First-principles data

B at the Σ11 symmetric tilt grain boundary of bcc Mo with boundary plane (332) and tilt axis [1-10], X_Mo substitutional at the GB, distance to GB plane 1.9 Å, one X atom per 0.93 nm²
functional: r2SCAN
remark: this method missed its lab check
E_seg relative to an interstitial site in bulk Mo (negative if bound): -1.15 eV